First-principles data

Li6CTe in P-6m2 by PBE -> density of states N(E) averaged over approximately EF ± 0.2 eV 0.105 states/eV per atom
SnFCl in P4/nmm by PBEsol -> computed bandgap 2.23 eV
ZnIn2S2Se2 in Cmm2 by LDA -> bulk modulus K 46 GPa
Pt2GaBi in Pmmn, -1% biaxial strain in the (001) plane by rev-vdW-DF2 -> cell volume per atom 20.4 Å³/atom
HfTiCrN3 in P3m1 by r2SCAN -> density of states N(E) averaged over approximately EF ± 0.2 eV 0.336 states/eV per atom, spin polarization P close to the Fermi level -5.07 %, highest spin moment of any atom 2.486 μ_B
NiOs3Sb3As5 in Pm, on the lattice of Fe3NiSb3As5 by AM05 (remark: doubtful: the average over energy may be far from the value at the Fermi level itself, and can even change the other way) -> density of states N(E) averaged over approximately EF ± 0.4 eV 0.249 states/eV per atom
CdInGaSe4 in P222 by r2SCAN -> computed minimum direct band gap 1.329 eV
Ag3Cd in P63/mmc by PBE (remark: doubtful) -> density of states N(E) averaged over approximately EF ± 0.2 eV 0.219 states/eV per atom
Ta2ScLuO8 in P2 by SevenNet-l3i5 (machine-learned potential) -> cell volume per atom 12.3 Å³/atom
Hf6O in P-31c, -1% biaxial strain in the (0001) plane by PET-OMat-S (machine-learned potential) -> cell volume per atom 19.3 Å³/atom
Al2TiAg in P-6m2 by PBE -> heat of formation -0.22 eV atom⁻¹
Nb4Se3 in R-3m by rev-vdW-DF2 -> heat of formation -0.27 eV atom⁻¹